Simulation summary

fergusonite yttrium niobate, K<sub>Y</sub> defect, sublattice concentration 1/4 by r2SCAN => substitution energy E<sub>sub</sub> 10.53 eV